1. Hf4CN3 (Pm-3m), neutral missing Hf atom (next to 6 N), 32-atom cell: PBE mean radial displacement of the defect's first coordination shell (positive outward) 0.085 angstrom, maximum host-atom displacement Δr_max 0.085 angstrom
2. NbPt2Si3 (Pmc21), neutral missing Pt atom (10-fold site), 24-atom cell: r²SCAN mean radial displacement of the defect's first coordination shell (positive outward) -0.050 angstrom, maximum host-atom displacement Δr_max 0.218 angstrom